Simulation summary

the reaction N(CH3)3* → CH3N(CH2)CH3* + H* on Al-terminated Al3Ta(110) by rev-vdW-DF2 (remark: not checked against measurements) → ΔE_rxn (species adsorbed separately) 0.32 eV
CH₃* + SiH₂* formation from SiH₂CH₃* on the (210) plane of HfSi with a terminating Si layer (unit cell edges b < c < a) by r2SCAN+rVV10//rev-vdW-DF2 (remark: not checked against measurements) → ΔE_rxn (species adsorbed separately) 0.71 eV